First-principles data

* Hf₂Ta₂V₃C₇ (space group R3̄m), zirconium on the hafnium site (Zr_Hf), 25% Zr doping: DFT-PBEsol density of states within about 0.4 eV of the Fermi energy 0.426 states/eV per atom
* Ti2RuPt5 (space group Pbam), neutral Ti vacancy, 32-atom cell: DFT (r2SCAN) density of states within about 0.4 eV of the Fermi energy 0.611 states/eV per atom
* ZrNbSi (space group Pnma): MS-PBEl density of states within about 0.4 eV of the Fermi energy 0.576 states/eV per atom
* Zr3Ni4Si4 (space group Immm), neutral Si interstitial, 33-atom cell: DFT-PBEsol density of states within about 0.4 eV of the Fermi energy 0.438 states/eV per atom
* Cu3Sn (space group I4/mmm), Au substituting for Cu (site 2 of 2), 1 in 24: hybrid DFT (HSE06) density of states within about 0.4 eV of the Fermi energy 0.216 states/eV per atom
* Mg2NbIn (space group P4/mmm): SG4 density of states within about 0.4 eV of the Fermi energy 0.416 states/eV per atom
* Ag₃Au₃O₄ (space group R3̄m): mTASK density of states within about 0.4 eV of the Fermi energy 0.467 states/eV per atom
* Ba₂CuO₃ (space group Immm), nitrogen on the oxygen site (N_O) (next to 1 Cu), 16.7% N doping: r2SCAN+SOC density of states within about 0.4 eV of the Fermi energy 0.281 states/eV per atom
* CrPd₆Ga (space group P4/mmm): hybrid DFT (HSE06) (remark: doubtful: the run may have ended in a false, metastable or unconverged electronic or spin state) density of states within about 0.4 eV of the Fermi energy 0.572 states/eV per atom, spin polarization around the Fermi energy 43.34 %, largest local spin magnetic moment μ_spin 3.424 Bohr magnetons
* NbMo₃Fe₈ (space group P3m1): HISS density of states within about 0.4 eV of the Fermi energy 0.321 states/eV per atom, spin polarization around the Fermi energy 32.82 %, largest local spin magnetic moment μ_spin 3.035 Bohr magnetons
* SrPd₂GeP (space group I4mm), lithium on the palladium site (Li_Pd), 1/10 substitution: rev-vdW-DF2 density of states within about 0.4 eV of the Fermi energy 0.444 states/eV per atom
* In₅N₂PAs₂ (space group Cm): r2SCAN+SOC density of states within about 0.4 eV of the Fermi energy 0.033 states/eV per atom
* Ta2W2MoSi10 (space group Fmm2), Sn substituting for Ta (site 1 of 2), 1 in 6: r2SCAN+SOC density of states within about 0.4 eV of the Fermi energy 0.172 states/eV per atom
* Fr₂AlSb₂ (space group C2/c), neutral aluminum antisite on the antimony site (Al_Sb), 30 atoms per supercell: r2SCAN+D3(BJ)-ATM density of states within about 0.4 eV of the Fermi energy 0.543 states/eV per atom
* SrCaRh2Ge2 (space group P4mm), Pb substituting for Ge (site 2 of 2), 25% Pb: DFT-PBEsol density of states within about 0.4 eV of the Fermi energy 0.604 states/eV per atom
* TiSn₃S₄Te₄ (space group C2/m): DFT-PBEsol density of states within about 0.4 eV of the Fermi energy 0.377 states/eV per atom